Simulation summary

Q: What does TASK give for C on O's site near the interface of amorphous SiO2 on β-Ga2O3(-201) (3.2 Å into the β-Ga2O3 from interface 1) (remark: one site in one model; includes a wider rearrangement of the stack; an unsure charge correction; the same calculation in HSE06 missed its lab check)?
A: The (+4/-2) trap energy level above the β-Ga2O3 valence band (ET − EV) is 2.09 eV.

Task: estimate the PBEsol result for (B + Ta)-doped rutile TiO2 (16-f.u. cell, Ti sites substituted with 1 B and 1 Ta) (most stable of the configurations tested, unstressed, P1 space group) (remark: not checked against measurements; the rutile cell can't hold a distortion that may lower it).
Answer: calculated band gap 2.00 eV

Task: estimate the PBEsol on r²SCAN geometries result for Cu diffusion by exchange with a vacancy in Al2Pt [Fm-3m] (Al-substitutional, in a pair with V_Al, rich limits at Δμi = 0 or zero vacancy formation energy, whichever is reached first, without other compounds) (remark: the same calculation in r2SCAN missed its lab check; diffusion in real samples may be far faster).
Answer: diffusion activation energy at the equilibrium vacancy concentration under Pt-rich conditions 2.09 eV and diffusion activation energy at the equilibrium vacancy concentration under Al-rich conditions 3.39 eV

Q: What does r²SCAN on r²SCAN+rVV10 geometries give for a Si atom (bonded to 4 F, and to O of the surface) of intact adsorbed SiF4 on clean m-HfO2(-111) (at a coverage of 0.76/nm²) (remark: at best metastable, as a reacted form is lower)?
A: The initial-state Bader charge of Si (no core hole) is 3.27 e, the Bader charge of Si with the core hole (hole charge included) is 3.53 e and the gain in QTAIM electron population of the adsorbate due to the core hole (exaggerates the charge transfer) is 0.31.

Q: What does LAK on r²SCAN+rVV10 geometries give for Sb-substituted 2H-MoTe2 (P63/mmc, 2.08% of Te replaced, N_Sb = 5.4×10²⁰ cm⁻³) (layered crystal in bulk form, neutral dopant superlattice, r2SCAN+rVV10 cell parameters of the undoped host, SOC excluded) (remark: not checked against measurements)?
A: The number of free holes per dopant atom is 1.

Q: What does r²SCAN ΔSCF give for the nearest metal to an H on metal at an O vacancy holding one H (charge -1; with two electrons trapped on metals) in amorphous multicomponent oxide with In, Ga and Zn cations in a mole ratio of 2:1:3 (remark: not checked against measurements; a learned potential made the glass; without the cell's charged background, about 0.2 eV higher per unit of positive charge; most sites may ionize in a larger cell; some sites aren't minima in HSE06; some sites include a lasting rearrangement of the glass; most sites are probably less stable than at charge +1)?
A: The Ga 2p core-level shift (CLS) averaged over 4 Ga sites and referenced to the mean Ga binding energy in the defect-free film is -0.04 eV, the min. ΔBE(Ga 2p) (4 Ga sites, vs. mean Ga BE of the defect-free film) is -0.22 eV, the Ga 2p core-level shift (CLS) from the mean Ga 2p BE of the defect-free film, maximum across the 4 sites that are Ga is 0.14 eV, the In 3d core-level shift (CLS) averaged over 8 In sites and referenced to the mean In binding energy in the defect-free film is -0.15 eV, the min. ΔBE(In 3d) (8 In sites, vs. mean In BE of the defect-free film) is -0.91 eV and the In 3d core-level shift (CLS) from the mean In 3d BE of the defect-free film, maximum across the 8 sites that are In is 0.40 eV.

Q: What does DD-PBE0 on HSE06 geometries give for a Cr interstitial in Ge (at the measured lattice, charge +1, spin 5/2, about Td symmetry, nucleus: Ge with 4 Ge at 2.43 to 2.44 Å, 5.01 Å from the atom with the most spin, mean of 4 alike)?
A: The local spin population from Voronoi analysis is 0.008 electrons.

Q: What does HSE06 + transition-state theory with a kT/h prefactor give for an O vacancy near the interface of SiO2 on Si(001) (model 3) (5.7 Å into the amorphous SiO2 from interface 1, total charge 0, reaction: Si-Si + a free H atom → Si• + H-Si, or a bridge of H) (remark: one path at one site in one model; not checked against measurements)?
A: The log10 of the reverse-reaction rate per second with zero-point vibrational energy correction, 125 °C is -8.1 and the log10 of the reverse-reaction rate per second with zero-point vibrational energy correction, 400 °C is 0.7.

Task: estimate the ωB97M-V/SMD//B3LYP-D4 result for the first intermediate in the aqueous cleavage of the Si-C bond of SiF3-CH=CH2 (a cluster model of a low-k film, as made or after a plasma) by F⁻ (3 further explicit waters, etchant at 1 mol/L, associative path; at this point: adduct).
Answer: Si-C Wiberg bond order (bond to the leaving group) 0.77, IAO charge on the central Si atom 1.92 e and intrinsic atomic orbital (IAO) charge of the departing carbon -0.62 e

Q: What does r²SCAN+rVV10 give for a single W adatom on bare WC(0001), ending in W (remark: this method missed its lab check on barriers)?
A: The Ea for hopping along the fast-diffusion direction is 0.495 eV.

Task: estimate the binary-encounter-Bethe (BEB) theory on G0W0 levels//ωB97X-D3(BJ) result for gaseous BMeI2 (name: diiodo(methyl)borane) (remark: not checked against measurements).
Answer: total electron impact ionisation cross-section at 10 eV 0.139 Å², total electron impact ionisation cross-section at 12 eV 1.59 Å², total electron impact ionisation cross-section at 15 eV 4.26 Å², total electron impact ionisation cross-section at 20 eV 8.32 Å², total electron impact ionisation cross-section at 30 eV 13.1 Å² and total electron impact ionisation cross-section at 50 eV 16.0 Å²

Q: What does PBEsol on HSE06 geometries give for a substitutional Nb impurity at the Zr site paired with a substitutional N impurity at the O site in monoclinic ZrO2 [P21/c] (charge -1, spin 1/2, on the O site with 4 Zr at a mean 2.21 Å, about C1 symmetry, nucleus: O with 1 Nb at 2.03 Å and 2 Zr at 2.08 to 2.14 Å, 2.03 Å from the atom with the most spin)?
A: The a_iso(¹⁷O) is 3.71 MHz, the uniaxial hyperfine constant b of the oxygen-17 nucleus (A∥ = a + 2b) is -2.78 MHz, the ¹⁷O CQ is -1.37 MHz and the local spin population from Voronoi analysis is 0.027 electrons.

Task: estimate the r2SCAN result for F migration by the interstitial mechanism in NbN [P-6m2] (at the highest saddle for diffusion in three dimensions, F next to 4 Nb and 3 N, host N displaced off the lattice sites).
Answer: F Bader charge -0.80 e and volume of the F atom's Bader basin 7.2 Å3

Task: estimate the r2SCAN result for an O atom (bonded to 2 Ga and 2 Zn; 2.92 Å from the defect) at interstitial H (charge -1; as H on metal; nearest metals Ga at 1.9 Å, In at 1.9 Å, Ga at 3.0 Å, Ga at 3.2 Å and Ga at 3.3 Å) in amorphous In-Ga-Zn oxide (In:Ga:Zn = 2:3:1) (remark: not checked against measurements; a learned potential made the glass; usually not the lowest form at this charge; without the cell's charged background, about 0.2 eV higher per unit of positive charge; with the core hole its sign may differ).
Answer: initial-state oxygen 1s core-electron binding energy minus its mean value in the film without defects 0.51 eV and change in the atom's initial-state O 1s binding energy on introducing the defect -0.14 eV

Task: estimate the B3LYP-D4/C-PCM result for the first transition state in the aqueous cleavage of the In-O bond of In(OH)2(H2O)-OSn(OH)3 (a cluster model of an oxide of In, Ga, Zn or Sn, such as IGZO or ITO) by HF2⁻ (3 further explicit waters, etchant at 1 mol/L, a path on which the metal first binds the new group; at this point: In-F forms and H transfer).
Answer: In–O_LG distance (LG: leaving group) 2.129 Å, magnitude of the unstable-mode frequency 60 1/cm, forming In–F bond distance 2.925 Å and forming bond–leaving group bond angle 63 °

Q: What does PBEsol give for SrZrO3 perovskite with 2 Y on Sr sites and 1 strontium vacancy per 8 f.u. (lowest-energy ordering sampled, stress-free Pm structure, pseudocubic axes labeled so that a ≤ b ≤ c) (remark: the same calculation in PBEsol on the r2SCAN+rVV10 structure missed its lab check)?
A: The ion-clamped dielectric constant in the a direction is 4.61, the clamped-ion permittivity along the b axis is 4.65 and the electronic (ion-clamped) permittivity along c is 4.75.